Simulation summary

a collision-limit estimate on CCSD(T)//PBE0-D3(BJ) gives the gas-phase reaction TaCl5(NH3) → TaCl5 + NH3 (remark: not checked against measurements) a log10(k∞,max/s⁻¹) at 200 °C of 4.5, a log10(k∞,max/s⁻¹) at 300 °C of 6.7 and a log10(k∞,max/s⁻¹) at 400 °C of 8.3.

a collision-limit estimate on r²SCAN-D4//PBE0-D3(BJ) predicts that the gas-phase reaction TaCl3(NMe2)2 → TaCl3(NMe2) + NMe2 (remark: not checked against measurements) has a log10(k∞,max/s⁻¹) at 400 °C of -2.3.

a collision-limit estimate on PBE0-D3(BJ) predicts that the gas-phase reaction Mn(SiH3)(CO)5 → Mn(SiH3)(CO)4 + CO (remark: not checked against measurements) has a log10(k∞,max/s⁻¹) at 200 °C of -2.5, a log10(k∞,max/s⁻¹) at 300 °C of 1.2 and a log10(k∞,max/s⁻¹) at 400 °C of 3.8.

a collision-limit estimate on r²SCAN-D4//PBE0-D3(BJ) predicts that the gas-phase reaction [Ga(SiH3)3]2 → 2 Ga(SiH3)3 (remark: not checked against measurements) has a log10(k∞,max/s⁻¹) at 200 °C of 7.6, a log10(k∞,max/s⁻¹) at 300 °C of 9.6 and a log10(k∞,max/s⁻¹) at 400 °C of 11.1.

a collision-limit estimate on CCSD(T)//PBE0-D3(BJ) predicts that the gas-phase reaction PtF4 → PtF3 + F (remark: not checked against measurements; spin-orbit coupling is treated only roughly; the program warned about an electronic state) has a log10(k∞,max/s⁻¹) at 200 °C of -12.0, a log10(k∞,max/s⁻¹) at 300 °C of -6.8 and a log10(k∞,max/s⁻¹) at 400 °C of -3.2.

a collision-limit estimate on PBE0-D3(BJ) gives the gas-phase reaction HfMe(OMe)3 → Hf(OMe)3 + Me (remark: not checked against measurements) a log10(k∞,max/s⁻¹) at 200 °C of -15.7, a log10(k∞,max/s⁻¹) at 300 °C of -9.7 and a log10(k∞,max/s⁻¹) at 400 °C of -5.4.

a collision-limit estimate on r²SCAN-D4//PBE0-D3(BJ) predicts that the gas-phase reaction Hf(OMe)3(OiPr) → Hf(OMe)2(OiPr) + OMe (remark: not checked against measurements) has a log10(k∞,max/s⁻¹) at 200 °C of -31.1.

a collision-limit estimate on ωB97M-V//PBE0-D3(BJ) predicts that the gas-phase reaction VCl3(NMe2) → VCl3 + NMe2 (remark: not checked against measurements; unsure, as CCSD(T) disagrees) has a log10(k∞,max/s⁻¹) at 300 °C of -2.8 and a log10(k∞,max/s⁻¹) at 400 °C of 0.5.